Calculated properties

Within r2SCAN meta-GGA, V₃Al₃O₈ (R3̄m) is found to have a B0 of 218 GPa.
Within r²SCAN+U, CmTi₂O₆ (C2/m) is found to have a B0 of 141 GPa.
Within r2SCAN meta-GGA, Zr₂InTl₃O₁₀ (P2₁/m) is found to have a B0 of 138 GPa.
Ni5Rh2Ga (P4/mmm) was studied in r2SCAN meta-GGA, where its B0 equals 211 GPa.
Ti7RuRh5Hg2 (I4mm) was studied in r2SCAN meta-GGA, where its B0 equals 153 GPa.
Within r²SCAN+U, FeNi₇Ge₈Te₈O₄₈ (P3̄) is found to have a B0 of 158 GPa.
Cd₂Cu₃Si (P4₁32) was studied in r2SCAN meta-GGA, where its B0 equals 117 GPa.
Cs9Pd5C5 (R-3) was studied in r2SCAN meta-GGA, where its B0 equals 25 GPa.